LAK run on cubic Bi1 O6 Pb2 Sc1 (Fm-3m), at the lattice parameters of Ba2ScBiO6 finished: computed direct gap E_g,dir = 2.176 eV
DFT (r2SCAN) run on orthorhombic Al4 As4 B1 P1 (Imm2) finished: computed direct gap E_g,dir = 0.930 eV
MS-B86bl run on tetragonal Ca1 H4 K2 (I4/mmm) (remark: doubtful) finished: direction-averaged hole mass m_h (harmonic mean) = 3.038 m₀
DFT (r2SCAN) run on MoNi3 (R-3m) finished: formation enthalpy = 0.19 eV/atom
DFT (r2SCAN) run on monoclinic Ge7 Se6 Te1 (C2/m), under 1.5 GPa finished: V/N = 22.3 Å^3/atom
SG4 run on orthorhombic ordered Ba0.5Sr0.5BF5 (Imm2) finished: computed direct gap E_g,dir = 7.188 eV
DFT (r2SCAN) run on orthorhombic Ag5 Al6 (Immm) finished: V/N = 17.1 Å^3/atom
hybrid DFT (HSE06) run on tetragonal Bi2 Cl1 O4 Sc1 (P4/mmm) finished: formation enthalpy = -1.98 eV/atom
EV93 run on cubic Li1 Rh1 Tl1 V1 (F-43m) finished: direction-averaged hole mass m_h (harmonic mean) = 0.337 m₀
DFT (PBEsol) run on monoclinic Au3 La2 Pd2 (C2/m) finished: formation enthalpy = -0.77 eV/atom
MACE-MPA-0 (machine-learned potential) run on Mn2Co3In (P-3m1) finished: G_H = 76.71 GPa, E_VRH = 197.4 GPa, C11 = 284.8 GPa, C12 = 98.59 GPa, C13 = 81.02 GPa, C33 = 297.2 GPa
DFT (PBEsol) run on tetragonal Al4 Au1 Cu1 Zr6 (I4/mmm) finished: bulk modulus B = 117 GPa
DFT (PBEsol) run on matlockite-type BaFCl (P4/nmm) (remark: without LO-TO splitting) finished: highest-frequency Γ mode without LO–TO splitting = 284 1/cm
hybrid DFT (HSE06) run on orthorhombic Au5 Mo1 (Cmmm) (remark: not the ground state) finished: formation enthalpy = 0.23 eV/atom
DFT (r2SCAN) run on orthorhombic Nb1 O4 V1 (Pmn2_1) finished: formation enthalpy = -2.70 eV/atom
DFT (PBEsol) run on orthorhombic Ge1 Hf1 (Pnma) finished: V/N = 17.8 Å^3/atom